First-principles data

Y2CuO4 (Cmce), (110) surface, 9.8 Å film by PBEsol → E_vac − E_CBM 4.46 eV
MnMoP2 (P6_3/mmc), (11-20) facet, 8.0 Å thin film by MACE-MPA-0 (machine-learned potential) → E_surf 1.85 J m-2
AgGaSe2O8 (C2/m), neutral Ga vacancy, vs. pure elements, 48 atoms/cell by r²SCAN → formation energy 8.00 eV
BaCu3O4 (Cmmm), Cu-site Sb (site 2 of 2), 1 in every 12 substituted by r²SCAN (remark: doubtful: the moment doesn't fit the electron count, so bands are partly filled on this k-mesh) → calculated maximum gap around the Fermi energy 0.461 eV, calculated energy of the lowest unoccupied state relative to the highest occupied state 0.000 eV
Sc2MnRh3 (Cmmm), (010) facet, 19.7 Å thin film by HSEsol → mean density of states in a window of roughly ±0.2 eV centred on EF 0.298 states/eV per atom, spin polarization near the Fermi level -7.28 %, maximum local spin moment 4.274 Bohr magnetons
Ti3Ta4SiC4 (P3m1), Nb substituting for Ta (site 1 of 4), 1 in 16 by r²SCAN+SOC → mean density of states in a window of roughly ±0.4 eV centred on EF 0.456 states/eV per atom
CeOsSi3 (I4mm), (100) facet, 12.5 Å thin film by r²SCAN → E_surf 1.58 J m-2
KZrTe2, (11-20) film, about 8 Å thick (on the ordered crystal's own axes), with Na for the outermost K by HSE06 → calculated band-gap energy 0.00 eV
hexagonal-diamond Ge, substitutional Pb impurity, 1 in every 48 substituted by HSE06 → ΔE_sub 0.91 eV
Zn2In2S5 (R3m), S-site Br (next to 1 Zn), 1 in every 20 substituted by rVV10 → ΔE_sub 0.28 eV
Ag5Al, (11-20) film, about 9 Å thick ({110} on the underlying cubic axes), with Au for the outermost Ag by HISS → vacuum work function 4.73 eV
Nb3B4 (Immm) by r²SCAN → mean density of states in a window of roughly ±0.2 eV centred on EF 0.279 states/eV per atom
Ca2Zn4GeSi3 (P-4m2), neutral Zn vacancy (site 1 of 3), 30-atom cell, from the pure elements by r²SCAN → formation energy 1.16 eV
Zr6FeGa2 (P-62m) by GAM → V/N 20.0 Å3/atom
Sr2Au4Al3Ge (P-4m2), neutral antisite Al on the Ge sublattice, 40-atom simulation cell by HSE12s → mean density of states in a window of roughly ±0.4 eV centred on EF 0.360 states/eV per atom
CdHgS2 (Cmmm) by TM → calculated band-gap energy 0.54 eV